First-principles data

Al6GaP4As3 [R3m, #160], biaxial ε_∥ = -0.8%, (0001) plane | PBEsol | mean electron mass: 0.33 electron masses
Al6NP4As [P3m1, #156], at a pressure of 4 GPa | HSE06 | onset of strong absorption (10 per μm): 4.253 eV | reflectance at 589 nm: 22.50 % | refractive index at 589 nm: 2.804 | extinction coefficient at 589 nm: 0.043 | refractive index at 193 nm: 2.457 | extinction coefficient at 193 nm: 3.105
C4Se6 [P2_1/c, #14], at a pressure of 2 GPa | SG4 (remark: doubtful) | mean electron mass: 1.21 electron masses
InGaB2P4 [C2, #5], Amm2 site ordering | PBEsol | density of states within about 0.4 eV of the Fermi level: 0.044 states/eV per atom
NaCa2Fe2N3 [Cc, #9] | PBEsol | largest spin moment on one atom: 1.839 μB
MgSnTe2 [P4/nmm, #129] | PET-OMAD-S (machine-learned potential) | volume: 28.5 Å³ per atom
Y5Ge3 [P6_3/mcm, #193] | r2SCAN | lattice constant a: 8.494 Å | lattice constant c: 6.437 Å | density: 5.469 g/cm³ | mean distance to the nearest neighbour: 2.956 Å | shortest distance from Ge to its first shell of neighbours: 2.919 Å | longest distance from Ge to its first shell of neighbours: 3.695 Å [lab value: a = 8.471, c = 6.35 Å (D8_8 (Mn5Si3 type), powder x-ray diffraction), density = 5.4 g/cm³ (hexagonal)]
SrMg2Au2Pb2 [R-3m] | PET-MAD-S 1.6 (machine-learned potential) | bulk modulus: 42 GPa
KU2S6 [Immm, #71] | LDA (remark: doubtful: it includes the strain energy of another functional's geometry) | energy of formation: -1.30 eV per atom
BaCaV2O7 [C2, #5] | PBEsol (remark: doubtful) | mean electron mass: 3.00 electron masses
NiPdZn10 [Imm2, #44], uniaxially strained by +2.25% along [010] | PBEsol | volume: 13.4 Å³ per atom
CsRbV2N4 [F-43m, #216], biaxial ε_∥ = -1.2%, (001) plane | HSE06 | calculated smallest direct gap: 1.278 eV | energy relative to the unstrained cell: 2.297 meV/atom | mean in-plane stress, positive in tension: -1.697 GPa
NbW2Al [I4_1/amd, #141] | optB88-vdW (remark: doubtful: it includes the strain energy of another functional's geometry) | energy relative to the I4/mmm order: -9.925 meV/atom
Pd12NiSn3 [P4/mmm, #123] | MACE-MPA-0 (machine-learned potential) | shear modulus (Hill average): 52.73 GPa | Young's modulus (Hill average): 141.2 GPa | elastic constant C11: 196.4 GPa | elastic constant C12: 117.3 GPa | elastic constant C13: 125.4 GPa | elastic constant C33: 185.9 GPa
ScCuOTe [R-3m, #166] | SevenNet-0 (machine-learned potential) | shear modulus (Hill average): 24.99 GPa | Young's modulus (Hill average): 68.08 GPa | elastic constant C11: 99.48 GPa | elastic constant C12: 65.86 GPa | elastic constant C13: 70.20 GPa | elastic constant C33: 143.6 GPa
PbMgSe2 [Pmmn, #59], shear strain of +1.5% between the [010] and [100] directions | HSE06 | calculated band gap: 1.55 eV
CaIn2I4 [C2/m, #12] | LDA | energy of formation: -1.35 eV per atom
CoFe3Ni4 [P4/mmm], +4.5% shear strain between [100] and [001] | SOGGA | net moment: 1.48 μB per atom
Sb2Te3 [I41md], on the lattice of In2Te3 | M06-SX | calculated band gap: 0.48 eV [lab value: unstrained Sb2Te3 (R-3m): band gap = 0.3 eV (300 K)]
In3AlP3As [P3m1, #156], biaxial ε_∥ = -1.5%, (0001) plane | r²SCAN+D4 | mean electron mass: 0.11 electron masses
HfCrN [P4/nmm, #129], ε = +2% along [001], all other strain components zero | HSE06 | calculated band gap: 0.00 eV
Ba2NiAl [R3m, #160] | MACE-MPA-0 (machine-learned potential) | lowest optical phonon at the zone centre (negative if imaginary): 48.83 cm⁻¹
LaAu4Ge3 [P4/mmm] | r²SCAN+D3(BJ)-ATM+SOC (remark: doubtful: it includes the strain energy of another functional's geometry) | energy of formation: -0.38 eV per atom
ScCuAl4Ge2 [R-3m, #166], shear strain of +2.4% between the [0001] and [11-20] directions | PBEsol | density of states within about 0.2 eV of the Fermi level: 0.201 states/eV per atom | energy relative to the unstrained cell: 1.859 meV/atom | shear stress: 1.421 GPa